DFT results

B3Mn8Si2 (Pmmn)
functional: r2SCAN
remark: the magnetic order is undecided
largest atomic magnetic moment: 3.16 μB
spontaneous magnetization: 0.00 T
absolute DOS spin polarization at EF: 0.00 %
energy change from FM to the most stable non-FM ordering: -3 meV per magnetic atom

K2CoPt2S4 (C2/m)
functional: r²SCAN+U
largest atomic magnetic moment: 1.16 μB
spontaneous magnetization: 0.00 T
energy change from FM to the most stable non-FM ordering: -16 meV per magnetic atom

C4MnTh2 (Ibam)
functional: r2SCAN
largest atomic magnetic moment: 2.30 μB
spontaneous magnetization: 0.00 T
absolute DOS spin polarization at EF: 0.00 %
energy change from FM to the most stable non-FM ordering: -92 meV per magnetic atom

ferrous pseudobrookite (iron dititanate)
functional: HSE06
largest atomic magnetic moment: 3.41 μB
spontaneous magnetization: 0.00 T
energy change from FM to the most stable non-FM ordering: -15 meV per magnetic atom

Co4GaSn3 (R3)
functional: r2SCAN
largest atomic magnetic moment: 0.95 μB
spontaneous magnetization: 0.29 T
absolute DOS spin polarization at EF: 100 %
energy change from FM to the most stable non-FM ordering: 21 meV per magnetic atom

BiTi2Zr (Cmcm)
functional: r2SCAN
largest atomic magnetic moment: 0.70 μB
spontaneous magnetization: 0.00 T
absolute DOS spin polarization at EF: 0.00 %
energy change from FM to the most stable non-FM ordering: -25 meV per magnetic atom

Mg3RuO6 (R-3)
functional: r2SCAN
largest atomic magnetic moment: 1.25 μB
spontaneous magnetization: 0.22 T
absolute DOS spin polarization at EF: 100 %
energy change from FM to the most stable non-FM ordering: 43 meV per magnetic atom

Zn2V4O9 (P-1)
functional: r²SCAN+U
largest atomic magnetic moment: 1.42 μB
spontaneous magnetization: 0.46 T
energy change from FM to the most stable non-FM ordering: 5 meV per magnetic atom

Al3FeTc2 (Pmmm)
functional: revTPSS
largest atomic magnetic moment: 2.07 μB
spontaneous magnetization: 0.00 T
absolute DOS spin polarization at EF: 0.00 %
energy change from FM to the most stable non-FM ordering: -59 meV per magnetic atom

B3MnMo (Cmcm)
functional: r2SCAN
largest atomic magnetic moment: 2.99 μB
spontaneous magnetization: 0.00 T
absolute DOS spin polarization at EF: 0.00 %
energy change from FM to the most stable non-FM ordering: -83.6 meV per magnetic atom

CrCu6O8 (Fm-3m)
functional: r²SCAN+U
largest atomic magnetic moment: 2.11 μB
spontaneous magnetization: 0.00 T
energy change from FM to the most stable non-FM ordering: -34 meV per magnetic atom

Fe2Ga3 (P-3m1)
functional: r2SCAN
remark: the magnetic order is undecided
largest atomic magnetic moment: 2.44 μB
spontaneous magnetization: 0.00 T
absolute DOS spin polarization at EF: 0.00 %
energy change from FM to the most stable non-FM ordering: -2.4 meV per magnetic atom

Fe13Ge2 (C2/m)
functional: r2SCAN
largest atomic magnetic moment: 2.78 μB
spontaneous magnetization: 2.17 T
absolute DOS spin polarization at EF: 27 %
energy change from FM to the most stable non-FM ordering: 92 meV per magnetic atom

BaNNi (Pnma)
functional: r2SCAN
largest atomic magnetic moment: 0.49 μB
spontaneous magnetization: 0.00 T
absolute DOS spin polarization at EF: 0.00 %
energy change from FM to the most stable non-FM ordering: -23 meV per magnetic atom

La4MgMo2O12 (R-3)
functional: HSE06
largest atomic magnetic moment: 0.50 μB
spontaneous magnetization: 0.00 T
energy change from FM to the most stable non-FM ordering: -7 meV per magnetic atom

pseudobrookite-type cobalt dititanate
functional: r²SCAN+U
largest atomic magnetic moment: 2.54 μB
spontaneous magnetization: 0.00 T
energy change from FM to the most stable non-FM ordering: -12 meV per magnetic atom